r²SCAN gives orthorhombic Rb2SiSb2 (Ibam) a shear modulus of elasticity of 8 GPa and a Young's modulus of 20 GPa.

r2SCAN+rVV10 predicts that a neutral Ta vacancy in Cs2TaNiSe4 (C2/c) has a change in net magnetic moment per vacancy of -1 Bohr magnetons.

r2SCAN+U predicts that monoclinic Co2Si(P2O7)2 (C2/c) has a crystallographic density D_x of 3.27 g/cm^3 and an energy above the lowest-energy combination of other phases of -1 meV atom⁻¹.

r²SCAN gives tetragonal Mg2Ir (I4/mmm) a compression modulus of 84 GPa.

r²SCAN gives hexagonal Er3Rh2In3 (P-62m) a volume per atom of 22 Å3/atom.

the study of adsorption in BEEF-vdW (on RPBE's structures) gives the (10-10) surface of NiCuSb2 (P-3m1) a BEEF-vdW ensemble standard deviation of the OH adsorption energy of 0.13 eV, a BEEF-vdW error estimate for E_ads(Cl) of 0.13 eV and a BEEF-vdW ensemble uncertainty in the adsorption energy difference between Cl and OH of 0.05 eV.

r²SCAN gives the chlorine interstitial in orthorhombic MnFe5 (Amm2) an interstitial chlorine binding energy of -2.15 eV, a volume change on inserting one Cl atom of 20.2 Å3 and a total magnetic moment of the cell with one extra Cl atom relative to the pristine cell of -0.53 Bohr magnetons.

r²SCAN predicts that cubic YMgCu4 (F-43m) has an E_f of -0.2 eV per atom.

HSE predicts that SrAl2As2 (P63/mmc) has a computed band gap of 0.7 eV.

r²SCAN gives the (001) surface of Mo13O33 (C2) an E_surf of 0.8 J m⁻².

r²SCAN predicts that trigonal Pd6S (P-31c) has a volume per atom of 15 Å3/atom.

r²SCAN predicts that the magnesium self-interstitial in monoclinic MgRuO4 (P2/c) (remark: may include the filling of a band) has an interstitial magnesium binding energy of 5.01 eV and an intercalation voltage for one added Mg atom of 2.51 V.